DFT results

We ran rev-vdW-DF2 on solid CCl3F3Si (SMILES FC(F)(F)[Si](Cl)(Cl)Cl) (molecular crystal, space group C2/m, 2 formula units per primitive cell) (remark: this method missed its lab check on differences between like compounds; this functional's sublimation energies depend on the pseudopotentials) and found that its electronic energy change on sublimation (no vibrational terms) is 49.3 kJ mol⁻¹, its molar enthalpy of sublimation at T = 298 K is 44.4 kJ mol⁻¹, its energy required to separate the crystal into isolated molecules frozen at their crystal geometry is 49.4 kJ mol⁻¹ and its monomer relaxation energy E(optimized) − E(crystal geometry) is -0.1 kJ mol⁻¹.
When a 5-atom Bi cluster adsorbed on H-passivated Si(100)-2×1, one H bonded to every dimer atom (best structure from the search, no reaction with the substrate) is calculated with DFT-PBEsol (remark: the same calculation in r2SCAN+rVV10 missed its lab check), the E$_{bind}$ per atom, free-atom reference (positive = stable) is 2.33 eV.